First-principles data

NbN [Fm-3m], in shear on (110) along [001], other stresses relaxed
functional: DFT (r2SCAN)
remark: in r2SCAN the structure is unstable, or nearly so, even before it's strained; past the peak, where the crystal may have given way
bond distance r_Nb–N (bond with the largest elongation, shear strain 49%): 2.428 Å